Simulation summary

Task: estimate the PBEsol result for the point defect Ti_Nb in niobium trialuminide [No. 139] (D022 structure) (remark: not checked against measurements).
Answer: formation energy relative to the most stable Ti site in the extreme Al-rich limit, where a native defect has zero formation energy 0.00 eV, formation energy relative to the most stable Ti site in the extreme Nb-rich limit, where a native defect has zero formation energy 0.92 eV and ΔEf relative to the most stable Ti site (midpoint chemical potentials) 0.00 eV

Task: estimate the rev-vdW-DF2 result for adsorbed SiCl3 on Co/Si-terminated CoSi(100).
Answer: net adsorbate charge (Bader partitioning of the electron density) -0.27 e, work function change upon adsorption at one adsorbate per 1.17 nm² 0.58 eV and highest adsorbate normal-mode frequency (harmonic approximation) 505 cm^-1

Q: What does r²SCAN+rVV10 give for perovskite SrTiO3 with 1 Sc and 1 Ta both substituting for Ti per 8 formula units (lowest arrangement found, stress-free, space group P1, pseudocubic axes a ≤ b ≤ c) (remark: this method missed its lab check; functionals give different space groups; the cell is polar, so this may be a frozen ferroelectric's response; omits the quantum motion that keeps real SrTiO3 non-polar)?
A: The soft TO mode frequency for E ∥ a is 87 cm^-1, the frequency of the soft mode polarized along b is 44 cm^-1, the frequency of the c-polarised soft phonon is 152 cm^-1, the relative contribution of the soft mode to the lattice dielectric constant along a is 0.34, the Δε_soft/ε_ion along b is 0.11 and the soft-mode fraction of the ionic dielectric constant along c is 0.18.

Q: What does r²SCAN ΔSCF on r²SCAN+rVV10 geometries give for a C atom (in C12H33HfN4; bonded to 3 H and C; C-C 1.51 Å) of reacted Hf(NEtMe)4 (turned into C12H33HfN4 (with H from the slab, on O)) on hydroxylated α-quartz SiO2(0001) (9.7 geminal OH/nm²) (coverage 0.70 per nm²) (remark: not checked against measurements; other products may be lower)?
A: The C 1s binding energy shift relative to C bonded to 3 H and one C in gas-phase Hf(NEtMe)4 is 0.57 eV, the initial-state part of the C 1s shift (relative to C bonded to 3 H and C in gaseous Hf(NEtMe)4) is 1.08 eV and the final-state (screening) part of the C 1s shift (relative to C bonded to 3 H and C in gaseous Hf(NEtMe)4) is -0.51 eV.

Task: estimate the HSE06-D3(BJ)//r²SCAN+rVV10 result for the reaction Ga(CF3COO)2* + CF3COOH(g) → Ga(CF3COO)3* + H* (on O) at a top Ga atom (originally bonded to 3 O) on bare β-Ga2O3(010) (1.37 nm² cell) (remark: not checked against measurements; a state may be metastable; crowded by its periodic images; the surface is metastable, as it has a lower form).
Answer: reaction energy of ligand uptake -1.91 eV

Task: estimate the transition-state theory on rev-vdW-DF2//r²SCAN+rVV10 result for the reaction O-H* + Ru(tmm)(CO)3 → O-Ru(CO)3(tmm·H)* (Ru(tmm)(CO)3 = tricarbonyl(trimethylenemethane)ruthenium) at a full inhibitor layer of butylphosphonic acid (bound by BuPO3H2 + OH* → PC4H10O3* + H2O; 4.5 per nm²), less one molecule per cell, on hydroxylated m-ZrO2(-111) with 4.5 bridging OH/nm² (1.33 nm² cell, gas at 10 Pa) (remark: not checked against measurements; a higher saddle may lie on the way; from a constrained structure, not a true saddle; the reference layer relaxed to a lower form; the true top may be higher; with estimated vibrations).
Answer: lg(k/s⁻¹) for the reaction starting from the adsorbed state, 250 °C -18.6

Task: estimate the optB88-vdW//rev-vdW-DF2 result for the reaction CH3CH(CH3)OH* → CH3CH(CH3)O* + H* on Mo(110) (remark: the same calculation in rev-vdW-DF2 missed its lab check).
Answer: intrinsic activation energy of the surface step, from the adsorbed reactant 0.30 eV and transition-state energy relative to the gas-phase reactant -0.78 eV

Task: estimate the PBEsol on rescaled r²SCAN geometries result for a freestanding (111) thin film (t = 3.01 nm) of rhodium aluminide [No. 221] (35 atomic layers, both faces Al-terminated, 300 K, current along [10-1]) (remark: not checked against measurements).
Answer: conductance per unit width in the ballistic limit 14.5 G₀/nm, ballistic conductance normalised to cross-sectional area 0.374 ×10¹⁵ S/m², conductance per unit cross section relative to bulk in the ballistic limit 0.886 and conductivity ratio σ/σ_bulk assuming equal, constant relaxation times 0.673

Q: What does r²SCAN+rVV10 give for the band of the bend of OH bonded to two Al (the 3rd highest in wavenumber of 3 such; one mode per cell) at the reacting site after the step O-H* + MoF6 → O-MoF5* + HF on hydroxylated alpha-Al2O3 (0001) carrying 15.3 × 10¹⁴ bridging OH/cm² (1.4 nm² cell) (remark: not checked against measurements; the product may have lower forms)?
A: The per-cell infrared absorption intensity for light polarized normal to the surface is 17 km/mol.

Task: estimate the LAK on r²SCAN geometries result for an O atom (bonded to 2 Ga and 1 Zn; 2.86 Å from the defect) at an O vacancy holding one H (charge +1; as H on metal; the missing O was bonded to 1 In, 1 Ga and 1 Zn; nearest metals Ga at 1.8 Å, Zn at 2.1 Å, In at 2.4 Å, Zn at 3.0 Å and Ga at 3.5 Å) in amorphous InGaZnO4 (a-InGaZnO4) (remark: such values missed their lab check; a learned potential made the glass; includes a lasting rearrangement of the glass).
Answer: nuclear quadrupole coupling constant C_Q of ¹⁷O 4.37 MHz

Task: estimate the transition-state theory on rev-vdW-DF2//r²SCAN+rVV10 result for MoOCl4 adsorbed on a full inhibitor layer of (dimethylamino)trimethylsilane (bound by SiMe3(NMe2) → SiC5H14N* + ½ H2; 2.0 per nm²), less one molecule per cell, on bare W(110) slab (1.48 nm² cell) (remark: not checked against measurements; with estimated vibrations).
Answer: Arrhenius activation energy for molecular desorption (400 °C) 5.23 eV, log10 of the first-order rate constant for molecular desorption in s⁻¹ at 250 °C -32.5, log10 of the first-order rate constant for molecular desorption in s⁻¹ at 400 °C -21.2 and log10 of the first-order rate constant for molecular desorption in s⁻¹ at 550 °C -14.1

Task: estimate the ωB97M-V/SMD//B3LYP-D4 result for the aqueous cleavage of the Ge-H bond of Ge(GeH3)(OH)2-H (a cluster model of germanium) by HF2⁻ (3 further explicit waters, etchant at 1 mol/L, associative path) (remark: this method missed its lab check).
Answer: electronic energy of the pre-reaction complex with respect to the separated reactants -45.3 kJ/mol, ΔE_elec of TS1 (Ge-F formation) vs. separated reactants -15.6 kJ/mol, electronic energy of the intermediate (IM, adduct) relative to the separated-reactant asymptote -27.3 kJ/mol, ΔEel(TS2, Ge–H cleavage + H transfer) vs. separated reactants 56.1 kJ/mol and electronic energy of the post-reaction complex with respect to the separated reactants -50.5 kJ/mol

Task: estimate the r²SCAN-D4//ωB97X-D3(BJ) result for the gas-phase dissociative electron attachment e⁻ + Nb(NtBu)H3 → NbH3⁻ + NtBu (remark: not checked against measurements; the double hybrid and the other functionals disagree).
Answer: minimum energy thermochemically required for the reaction at 0 K 4.40 eV

Q: What does rev-vdW-DF2//r²SCAN+rVV10 give for H2O2 on defective single-layer MoS2 (unsupported), with 1 in 16 S sites of the top S layer vacant (coverage 0.72 per nm², reacted: split into O (on Mo) and OH2 (unbound), 1 O-O and 1 O-H bonds opened and 1 O-H bond formed) (remark: not checked against measurements; other products may be lower)?
A: The reaction energy for chemisorption from the gas, with reaction at the surface (negative = exothermic) is -5.49 eV.

Q: What does r²SCAN-D4//ωB97X-D3(BJ) give for the gas-phase dissociative electron attachment e⁻ + TaCl4(NEtMe) → TaCl3(NEtMe) + Cl⁻ (remark: not checked against measurements)?
A: The minimum energy thermochemically required for the reaction at 0 K is 0.31 eV.

Q: What does PBEsol give for ZrIr [No. 63] (r2SCAN structure, axes a < c < b)?
A: The mean Fermi velocity vF is 6.00 ×10⁵ m/s.

Q: What does r²SCAN+rVV10 on rev-vdW-DF2 geometries give for an ordered monolayer of the silanetriol C8H20O3Si (O-H* + R-Si(OH)3 → O-Si(OH)2R* + H2O, R = octyl) on 4H-SiC(0001), with one OH on each top Si atom (3.49 molecules per nm², 2 per cell) (remark: not checked against measurements; on the hexagonally stacked one of this polytype's two terraces; the silanes aren't cross-linked)?
A: The SAM formation energy per molecule vs the unfunctionalized surface and gas-phase precursor (negative if exothermic) is -0.96 eV.

Q: What does transition-state theory on PBE0-D3(BJ) give for the gas-phase reaction Ti(NEt2)4 → TiH(NEt2)3 + EtN=CHMe (remark: not checked against measurements)?
A: The log10 k∞ (s⁻¹) at 200 °C is -9.4, the log10 k∞ (s⁻¹) at 300 °C is -5.5 and the log10 k∞ (s⁻¹) at 400 °C is -2.8.

Q: What does LC-ωPBE-D3(BJ)/SMD//B3LYP-D4 with no outer waters and a literature proton hydration energy give for [Si(C6H4O2)(OH)3]⁻ = [SiO(C6H4O2)(OH)2]²⁻ + H⁺ (aqueous) (ligand, in any protonation state: catecholate) (remark: the same calculation in ωB97M-V/SMD missed its lab check; the method's mean absolute error on like measurements is 4.1 log units)?
A: The negative base-10 logarithm of the acid dissociation constant at 25 °C is 23.3.

Task: estimate the rev-vdW-DF2 result for the band of the Si-H stretch of SiH bonded to three Si (2 modes per cell) at the reacting site after the step Si-H* + Si(nPr)Cl3 → Si-Si(nPr)Cl2* + HCl on Si(100)-(2×1), with one H on each dimer atom (1.2 nm² cell) (remark: not checked against measurements; the product may have lower forms).
Answer: per-cell infrared absorption intensity for light polarized normal to the surface 19 km/mol

Q: What does r²SCAN + Boltzmann transport with a constant mean free path give for Zr5Rh2In4 [No. 55] (r2SCAN structure, axes c < a < b) (remark: this method missed its lab check; so anisotropic that a polycrystal's value can lie far from the mean)?
A: The apparent carrier concentration from the magnitude of the mean Hall coefficient at 295 K is 0.216 ×10²² cm⁻³ and the Hall mobility at 295 K normalized to a 1 nm mean free path is 8.18 cm² V⁻¹ s⁻¹.

Task: estimate the HSE06 on r²SCAN geometries result for an O atom (bonded to 2 In and 1 Ga; 3.06 Å from the defect) at an O vacancy (charge +2; the missing O was bonded to 1 In and 2 Ga; nearest metals Ga at 1.8 Å, In at 2.3 Å, Ga at 2.7 Å, Ga at 2.8 Å and In at 3.2 Å) in amorphous InGaO_x (In/Ga = 1/1) (remark: such values missed their lab check; a learned potential made the glass; includes a lasting rearrangement of the glass).
Answer: nuclear quadrupole coupling constant C_Q of ¹⁷O 4.69 MHz

Q: What does scalar-relativistic r²SCAN give for a neutral F atom interacting with a neutral Cl atom in vacuum (lowest electronic state found, the interaction energy over the bare nuclei's repulsion) (remark: not checked against measurements)?
A: The screening function φ(0.35 Å) is 0.160, the screening function φ(0.4 Å) is 0.132, the screening function φ(0.45 Å) is 0.112, the screening function φ(0.5 Å) is 0.0957, the screening function φ(0.6 Å) is 0.0663 and the screening function φ(0.7 Å) is 0.0427.

Task: estimate the rev-vdW-DF2 result for WO2F(ads) → WO2(ads) + F(ads) on Si-terminated tetragonal WSi2(112) (remark: this method missed its lab check).
Answer: intrinsic activation energy of the surface step, from the adsorbed reactant 0.51 eV

Task: estimate the transition-state theory on HSE06-D3(BJ)//r²SCAN+rVV10 result for the reaction SiH2Cl2(g) → SiHCl2* + H* (dissociative adsorption) at the two atoms of one dimer (bare Si and bare Si) on clean Si(001)-2×1, with one As atom in the nearest like top site that isn't bonded to the site (2.36 nm² cell) (remark: r2SCAN+rVV10 missed its lab check on barriers).
Answer: log10(k/s⁻¹) from the adsorbed state at 800 °C 11.4 and log10(k/s⁻¹) from the adsorbed state at 1000 °C 11.5

Task: estimate the r²SCAN ΔSCF on r²SCAN+rVV10 geometries result for a Si atom (in Cl2Si; bonded to 2 Cl, and to 3 Ir of the surface) of reacted Si2Cl6 (split into Cl2Si (on Ir), Cl3Si (on Ir) and Cl (on Ir)) on Ir(111) (clean surface) (coverage 0.98 per nm²) (remark: not checked against measurements; other products may be lower).
Answer: binding-energy shift ΔEB of the Si 2p3/2 level from that of Si bound to 3 Cl and one Si in gaseous Si2Cl6 after addition of the adsorbate-free surface's work function φ -3.18 eV, initial-state part of the Si 2p3/2 XPS chemical shift relative to silicon with 3 Cl and one Si as bonded neighbors in Si2Cl6 vapor (work function of the surface before adsorption added) -0.43 eV and core-hole screening contribution to the Si 2p3/2 XPS shift from Si coordinated to 3 Cl and Si in Si2Cl6 vapor with the pre-adsorption surface work function added -2.75 eV

Q: What does r²SCAN+rVV10//rev-vdW-DF2 give for CH3C(O)NCH2 adsorbed on Ni(111) (remark: the same calculation in rev-vdW-DF2 missed its lab check on binding energies)?
A: The adsorption free energy in the harmonic approximation at 200 °C and 10 Pa is -1.17 eV, the adsorption free energy in the harmonic approximation at 300 °C and 10 Pa is -0.87 eV and the adsorption free energy in the harmonic approximation at 400 °C and 10 Pa is -0.57 eV.

Q: What does HSE06 (partly with r²SCAN force constants) + T-matrix and Boltzmann transport give for the point defect F_As in zinc-blende indium arsenide [No. 216] (neutral, F relaxed off the site, like an interstitial beside a vacancy) (remark: the same calculation in r2SCAN missed its lab check; rough, as a distortion around the defect is nearly unstable)?
A: The lattice thermal conductivity (LTC) with 1 × 10^17 defects/cm^3 at T = 300 K is 27.1 W/m-K, the phonon heat conductivity for 1 × 10¹⁸ defects per cubic centimetre at 300 K is 26.2 W/m-K, the lattice thermal conductivity at 300 K for a defect concentration of 1 × 10¹⁹ cm⁻³ is 20.5 W/m-K, the κL at 300 K with 1 × 10²⁰ defects/cm³ is 10.2 W/m-K and the phonon thermal conductivity at 300 K and a defect density of 1 × 10²¹ cm⁻³ is 4.03 W/m-K.

Q: What does HSE06 on r²SCAN+rVV10 geometries give for monolayer H-MoTe2 on a polar monolayer of CuInP2S6 (√3×√3 on 1×1 cells, rotated by 30°, the polar layer strained to fit, the polar layer's dipole towards H-MoTe2, which lies on its side with the Cu) (remark: not checked against measurements)?
A: The computed VBM–CBM gap is 1.5 eV.

Q: What does HSE06 on r²SCAN geometries give for an O atom (bonded to 2 In and 2 Zn; 3.10 Å from the defect) at an O vacancy (charge +2; the missing O was bonded to 1 In and 3 Zn; nearest metals Zn at 2.0 Å, Zn at 2.3 Å, In at 2.6 Å, Zn at 2.7 Å and Zn at 3.3 Å) in amorphous In-Zn oxide (In:Zn = 1:3) (remark: such values missed their lab check; a learned potential made the glass)?
A: The nuclear quadrupole coupling constant C_Q of ¹⁷O is 1.38 MHz.

Task: estimate the rev-vdW-DF2 result for Cu(CH3C(O)CHC(CH2)O)(P(CH3)3) adsorbed on Cu(111).
Answer: shortest bond between an Cu atom of the adsorbate and an Cu atom of the surface 2.42 Å, minimum bond length from adsorbed-species carbon to surface copper 2.08 Å, minimum bond length from adsorbed-species oxygen to surface copper 2.08 Å, r_max(C–C), adsorbate-internal bonds 1.51 Å, d_max(Cu-O) within the adsorbate 2.23 Å and d_max(C-O) within the adsorbate 1.31 Å

Task: estimate the r2SCAN result for polar orthorhombic (Pca21) ZrO2 with Y on 12.5% of the cation sites and Mo on 6.25% of the cation sites (stress-free, one quasi-random Zr26Y4Mo2O64 cell, uniform polarization reversal with oxygen crossing the cation planes, through Pbcm) (remark: not checked against measurements).
Answer: polarisation switching barrier 162.9 meV per formula unit, ΔE between final and initial polarization states, E_final − E_initial, with dopants kept on their original sites 3.3 meV per formula unit and half of the polarisation reversal 2P_s along the c-axis 73.5 μC/cm²